Q: What does B3LYP give for Na2Zn3(SeO3)4 (space group C2/c, no. 15) (at the r2SCAN geometry)?
A: The calculated min. direct gap is 5.60 eV.